Simulation summary

- unsaturated bond on a Si atom bonded to three O atoms, close to the interface of SiO₂ on Si(001), 3.1 Å into the amorphous SiO2 from interface 1, total charge 0, reaction: Si• + HCl → Si-Cl + H: r2SCAN (remark: one path at one site in one model; not checked against measurements) energy of the initial state relative to the neutral dangling bond alone and HCl in the gas -0.26 eV, energy of the transition state relative to the neutral dangling bond alone and HCl in the gas 0.19 eV, energy of the final state relative to the neutral dangling bond alone and HCl in the gas -0.55 eV, reaction energy from separated reactants to separated products -0.50 eV